Calculated properties

GaInTe, (11-20) film, about 8 Å thick; v2-sregTM; work function 3.94 eV
In₂Y₆C(111) slab (Fm-3m, cubic), 22.4 Å film; HISS (remark: doubtful: it includes the strain energy of another functional's geometry); surface energy 1.00 J/m²